We ran r²SCAN+U with the gap of HSE06, with independent particles on CoO₆Pb₂W (space group No. 12) and found that its film's extinction coefficient k at 248 nm is 1.25 and its film's refractive index n at 248 nm is 3.20.